{"formula": "tetragonal GaNa2F5", "sg": "P4/mmm", "xc": "HISS", "calculated E_g^dir [eV]": 8.655}
{"formula": "hexagonal TiHfAsP", "sg": "P-6m2", "xc": "MACE-MPA-0 (machine-learned potential)", "V/N [Å3/atom]": 17.7}
{"formula": "rhombohedral PtSnTiS6", "sg": "R3", "xc": "HSE06+D3(BJ)", "formation energy per atom [eV per atom]": -0.84}
{"formula": "tetragonal Ru2SrGeAs", "sg": "I4mm", "xc": "GGA-PBEsol", "V/N [Å3/atom]": 18.6}
{"formula": "tetragonal Be4HgS5", "sg": "I-4m2", "case": "under uniaxial strain of -2% in the [110] direction", "xc": "r²SCAN", "lattice parameter a [Å]": 3.509, "c-axis lattice parameter [Å]": 26.35, "volumetric mass density [g/cm3]": 4.065, "mean nearest-neighbor separation [Å]": 2.156, "minimum distance from Be to its nearest neighbors [Å]": 2.102, "maximum distance from Be to its first-shell neighbors [Å]": 2.130}
{"formula": "tetragonal Cu2PdFe", "sg": "P4mm", "case": "under uniaxial strain of -2% in the [100] direction", "xc": "EAM (force field)", "V/N [Å3/atom]": 12.7}
{"formula": "monoclinic AgCoTe4", "sg": "P2/m", "case": "at p = 1 GPa", "xc": "PET-OMAD-S (machine-learned potential)", "lowest q = 0 optical phonon frequency ν_opt (minus sign if imaginary) [cm^-1]": 62.55}
{"formula": "monoclinic AuSb", "sg": "P21/m", "xc": "GGA-PBEsol", "lattice parameter a [Å]": 4.190, "cell parameter along the b axis [Å]": 3.877, "c-axis lattice parameter [Å]": 5.613, "volumetric mass density [g/cm3]": 12.11, "mean nearest-neighbor separation [Å]": 2.811, "angle between the a and c axes of the conventional cell [deg]": 106.6}
{"formula": "monoclinic SOI2", "sg": "P21/m", "case": "in the SOBr2 lattice", "xc": "SevenNet-l3i5+D3(BJ) (machine-learned potential)", "remark": "without LO-TO splitting", "ω_max(Γ) [cm^-1]": 1104}
{"formula": "SnPt2S2Se4", "sg": "Cm", "xc": "optB88-vdW", "V/N [Å3/atom]": 22.7}
{"formula": "Na2Mg2SbBi", "sg": "P4mm", "xc": "vdW-DF", "calculated VBM–CBM gap [eV]": 0.64}
{"formula": "hexagonal MoN2", "sg": "P63/mmc", "case": "under uniaxial strain of +1.2% in the [11-20] direction", "xc": "r²SCAN", "remark": "without LO-TO splitting", "ω_max(Γ) [cm^-1]": 1124}
{"formula": "monoclinic In3AlNP3", "sg": "Cm", "case": "under +2.4% shear between [100] and [010]", "xc": "PBE0", "calculated VBM–CBM gap [eV]": 1.10}
{"formula": "monoclinic Cd3MgS2TeSe", "sg": "Cm", "xc": "GGA-PBEsol", "electron effective mass m* [m_0]": 0.12}
{"formula": "monoclinic AlB3Sb2As2", "sg": "Cm", "xc": "r²SCAN", "V/N [Å3/atom]": 18.2}
{"formula": "K3Lu3Se2S4", "sg": "C2/m", "xc": "CAM-B3LYP", "bulk modulus K [GPa]": 44}